DFT results

According to HSE06-D3(BJ)//r2SCAN+rVV10, the reaction Zr* + 4 F* + 4 CH4(g) → Zr vacancy + Zr(CH3)4(g) + 4 HF(g) at a top Zr atom (originally bonded to 6 F) on ZrF4 (amorphous) (cell area 1.39 nm²) (remark: r2SCAN+rVV10 missed its lab check on which materials etch; one site of one small amorphous model) has an energy change of the overall reaction per etched atom of 12.25 eV. According to HSE06-D3(BJ)//r2SCAN+rVV10, the etch reaction AgCl(s) + C2H6(g) → Ag(C2H5)(g) + HCl(g) of solid AgCl (Fm-3m) (remark: only r2SCAN+rVV10 has a lab check's verdict) has an energy change of the overall reaction per etched atom of 4.01 eV. At the HSE06-D3(BJ)//r2SCAN+rVV10 level, the reaction Sn* + 4 F* + CH3CN(g) → Sn vacancy + SnF4(CH3CN)(g) at a top Sn atom (originally bonded to 6 F) on SnF4(001) (1.65 nm² cell) (remark: not checked against measurements) shows an energy change of the overall reaction per etched atom of 3.26 eV. At the ωB97M-V//r2SCAN+rVV10 level, the reaction Al* + 3 F* + CH3OH(g) → Al vacancy + AlF2(OCH3)(g) + HF(g) at a top Al atom (originally bonded to 3 F and 3 O) on fluorinated α-Al2O3(0001), with 10.2 F per nm² (in a rebuilt form of the surface, 1.37 nm² cell) (remark: r2SCAN+rVV10 missed its lab check on which materials etch; the surface has many rebuilt forms, and lower ones may exist) shows an energy change of the overall reaction per etched atom of 5.12 eV. At the RPBE//r2SCAN+rVV10 level, the reaction Zn* + 2 F* + CH3OH(g) → ZnF(OCH3)(g) + HF(g) at the added Zn atom (originally bonded to 5 F) on ZnF2(110) with one added ZnF2 unit (1.65 nm² cell) (remark: r2SCAN+rVV10 missed its lab check on which materials etch) shows an energy change of the overall reaction per etched atom of 1.11 eV. At the ωB97M-V//r2SCAN+rVV10 level, the reaction Li* + F* + Hdmae(g) → Li vacancy + Li(dmae)(g) + HF(g) (dmae = 2-dimethylaminoethoxide) at a top Li atom (originally bonded to 5 F) on LiF(100) slab (cell area 1.18 nm²) (remark: r2SCAN+rVV10 missed its lab check on which materials etch) shows an energy change of the overall reaction per etched atom of 4.43 eV. According to RPBE//r2SCAN+rVV10, the reaction Zr* + 4 F* + 3 HI(g) → Zr vacancy + ZrFI3(g) + 3 HF(g) at a top Zr atom (originally bonded to 6 F; already out on the surface, 6.4 Å from its lattice site) on fluorinated (-111)-oriented slab of monoclinic ZrO2 with 18.0 × 10¹⁴ fluorine atoms per cm² (1.33 nm² cell of a rebuilt version of the surface) (remark: r2SCAN+rVV10 missed its lab check on which materials etch; the surface has many rebuilt forms, and lower ones may exist; the surface is metastable, as it has a lower form) has an energy change of the overall reaction per etched atom of 1.97 eV. At the r2SCAN+rVV10 level, the etch reaction CuCl(s) + HBr(g) → CuBr(g) + HCl(g) of solid CuCl (F-43m) shows an energy change of the overall reaction per etched atom of 2.44 eV. At the HSE06-D3(BJ)//r2SCAN+rVV10 level, the reaction La* + 3 Cl* + 2 Hacnac(g) → La vacancy + LaCl(acnac)2(g) + 2 HCl(g) (acnac = 4-iminopent-2-en-2-olate) at a top La atom (originally bonded to 8 Cl) on LaCl3(10-10) (1.96 nm² cell) (remark: r2SCAN+rVV10 missed its lab check on which materials etch) shows an energy change of the overall reaction per etched atom of 5.01 eV. According to HSE06-D3(BJ)//r2SCAN+rVV10, the etch reaction ScF3(s) + 2 C2H6(g) → ScF(C2H5)2(g) + 2 HF(g) of solid ScF3 (Pm-3m) (remark: only r2SCAN+rVV10 has a lab check's verdict) has an energy change of the overall reaction per etched atom of 8.80 eV. At the r2SCAN+rVV10 level, the reaction Cd* + 2 F* + pyridine(g) → Cd vacancy + CdF2(py)(g) (py = pyridine) at a top Cd atom (originally bonded to 7 F) on CdF2(111) slab (cell area 1.50 nm²) (remark: not checked against measurements) shows an energy change of the overall reaction per etched atom of 3.78 eV. According to rev-vdW-DF2//r2SCAN+rVV10, the reaction W* + 5 CO(g) → W(CO)5(g) at the added W atom (originally bonded to 4 W) on W(110) with a single adatom (cell area 1.77 nm²) (remark: not checked against measurements) has an energy change of the overall reaction per etched atom of -3.87 eV.